According to r2SCAN meta-GGA, an O atom (bonded to 1 In, 1 Ga and 1 Zn; 2.69 Å from the defect) at interstitial H (charge -1; as a hydroxyl; nearest metals Zn at 2.4 Å, Zn at 2.5 Å, Ga at 2.5 Å, Ga at 2.5 Å and In at 2.8 Å) in amorphous InGaZnO4 (remark: not checked against measurements; a learned potential made the glass; metals trap two of the electrons, and in HSE06 such forms are almost never as stable as charge +1; without the cell's charged background, about 0.2 eV higher per unit of positive charge; with the core hole its sign may differ) has an initial-state O 1s binding-energy shift (relative to its element's mean in the defect-free film) of -0.14 eV and an initial-state O 1s binding-energy shift (relative to the same atom without the defect) of -0.12 eV.